First-principles data

| formula | case | theory | remark | Mo 3d5/2 binding energy (referenced to the Fermi level, calibrated to one measured line) [eV] | ΔE_B(Mo 3d5/2) relative to the substrate line [eV] |
|---|---|---|---|---|---|
| bare (110)-oriented molybdenum surface | surface Mo atom (bonded to 10 Mo, and to C of the adsorbate; level with the adsorbate-free surface's top heavy atom; one of 2 alike) beside intact adsorbed NiCp2, coverage 0.89 per nm² | PBEsol ΔSCF on r2SCAN+rVV10 geometries | its lab check passed, but had no case like this; partly dissociated, with a bond stretched by over 18%; at best metastable, as a reacted form is lower | 227.71 | -0.18 |